DFT results

[LAK on r2SCAN geometries] amorphous InGaZnO₄ generated with a cooling rate of 270 K/ps, O atom (bonded to 2 In and 1 Ga at 1.86 to 2.18 Å), no defects, quench #7 (remark: such values missed their lab check; a learned potential made the glass; the sign means little, as η is near 1): electric quadrupole coupling constant C_Q of the O-17 nucleus = 4.15 MHz